According to r²SCAN+rVV10, Ge3MoSe6 in #13 has a net magnetic moment of 0.00 μB/atom. At the r2SCAN level, platinum(III) oxide (Pt2O3) in #66 shows a net magnetic moment of 0.03 μB/atom.